DFT results

We ran r²SCAN on Si-for-Mo substitution at the (114)[1$\bar{1}$0] symmetric tilt grain boundary in MoSi$_2$ with the C11b structure (substituting on the most open Mo site, one antisite atom per 0.81 nm²) (remark: not checked against measurements) and found that its ΔE$_{seg}$ from a substitutional site in bulk MoSi$_2$ (negative = attractive) is -2.78 eV.